First-principles data

r2SCAN+U predicts that Li2Cu2(SO4)3 (C2/c) has a magnetic moment of 0.00 μ_B/atom.
r2SCAN+rVV10 gives RbNaNpCl6 (P-31c, trigonal) a magnetic moment of 0.33 μ_B/atom.
r²SCAN gives Cr4Ge2CN (P-3m1, trigonal) a magnetic moment of 0.05 μ_B/atom.
r²SCAN predicts that La2Sc2CSb2 (I4/mmm, tetragonal) has a magnetic moment of 0.17 μ_B/atom.
r²SCAN predicts that V2CrFe (Fm-3m, cubic) has a magnetic moment of 0.14 μ_B/atom.
r²SCAN predicts that Sr2CoPdIn4 (Amm2) has a magnetic moment of 0.00 μ_B/atom.
r2SCAN+U gives calcium ferrite (I4_1/amd, tetragonal) a magnetic moment of 0.00 μ_B/atom.
r²SCAN gives Ni6Ga2H (Fm-3m, cubic) a magnetic moment of 0.11 μ_B/atom.